Relaxed structures from a DFT study of the aqueous cleavage of the Al-O bond of Al(OH)2(H2O)-OAl(OH)2(H2O) (a cluster model of Al2O3) by H3PO4; 3 further explicit waters

They can include metastable forms and fragments. Learned potentials proposed many of the starting structures.

An intermediate (2 Al, 17 H, 14 O and 1 P atoms, singlet), relaxed in B3LYP-D4 in a continuum of water:
34
pbc="F F F"
O 0.893 -1.429 2.176
Al 1.778 0.051 1.739
O 2.725 -0.152 0.244
O 2.795 0.673 3.005
O 0.509 1.204 1.203
Al -0.439 1.298 -0.474
O -0.697 3.079 -0.422
O -1.329 1.328 -2.203
O -2.133 0.909 0.46
O -0.595 -2.502 -2.265
P 0.167 -1.9 -1.133
O -0.27 -0.526 -0.66
O 0.076 -2.862 0.128
O 1.705 -1.815 -1.524
O 1.333 1.458 -1.391
O -1.795 -0.87 2.38
O -2.546 -0.828 -3.07
H 1.266 -1.98 2.879
H 3.69 -0.173 0.311
H 2.499 0.594 3.921
H -1.857 2.116 -2.4
H -0.253 3.55 0.294
H -1.826 0.523 -2.552
H -2.55 1.69 0.856
H -2.049 0.221 1.191
H 2.213 -1.233 -0.875
H -1.863 -1.511 -2.834
H 0.397 -2.399 0.967
H 1.651 2.374 -1.44
H 2.029 0.943 -0.898
H -0.832 -1.102 2.357
H -2.26 -1.7 2.197
H -2.611 -0.852 -4.037
H 0.18 1.823 1.87

The products' complex (2 Al, 17 H, 14 O and 1 P atoms, singlet), relaxed in B3LYP-D4 in a continuum of water:
34
pbc="F F F"
O 2.525 -0.073 4.112
Al 1.82 -0.178 2.513
O 0.108 -0.699 2.539
O 2.648 -1.356 1.468
O 1.796 1.447 1.809
Al -1.133 1.073 -0.715
O -2.329 2.392 -0.907
O -2.511 -0.269 -1.341
O -1.65 0.684 1.138
O -0.656 -2.439 -1.835
P 0.072 -1.853 -0.664
O 0.057 -0.325 -0.609
O -0.583 -2.397 0.674
O 1.579 -2.304 -0.65
O 0.306 2.226 -0.118
O -0.585 1.341 -2.576
O -0.359 -0.845 -4.02
H 2.781 -0.895 4.55
H -0.255 -0.915 3.411
H 3.609 -1.268 1.388
H -3.213 0.08 -1.913
H -2.657 2.824 -0.109
H -2.175 -1.091 -1.757
H -0.98 0.212 1.722
H -2.032 1.404 1.663
H 2.074 -1.94 0.183
H 0.523 -0.972 -4.403
H -0.331 -1.831 1.474
H 0.903 1.911 0.656
H 0.047 3.14 0.072
H -1.128 1.976 -3.068
H -0.474 0.529 -3.164
H -0.431 -1.518 -3.296
H 2.636 1.925 1.773

The reactants' complex (2 Al, 17 H, 14 O and 1 P atoms, singlet), relaxed in B3LYP-D4 in a continuum of water:
34
pbc="F F F"
O -1.374 1.58 2.809
Al -0.578 0.814 1.39
O -2.212 0.825 0.313
O -0.084 2.58 0.759
O 0.302 0.058 -0.119
Al 1.183 0.616 -1.58
O 2.928 0.477 -1.398
O 1.108 0.639 2.359
O 0.751 2.326 -1.635
O -1.145 -2.282 -2.692
P -1.84 -2.355 -1.272
O -0.775 -2.446 -0.194
O -2.674 -3.721 -1.359
O -2.854 -1.26 -1.086
O 0.558 -0.379 -2.892
O 3.451 0.779 1.21
O -1.064 -1.019 1.963
H -2.457 0.009 -0.24
H -3.005 1.076 0.811
H -0.75 3.271 0.899
H 2.008 0.681 1.899
H 3.354 -0.318 -1.747
H 1.166 1.182 3.159
H 1.388 2.96 -1.99
H 0.233 2.637 -0.208
H -1.948 1.004 3.329
H -1.031 -1.7 1.222
H 0.079 -0.903 -0.184
H -0.457 -1.524 -2.782
H 1.04 -0.406 -3.73
H 4.026 0.057 1.506
H 3.326 0.635 0.229
H -0.527 -1.373 2.689
H -2.127 -4.52 -1.439
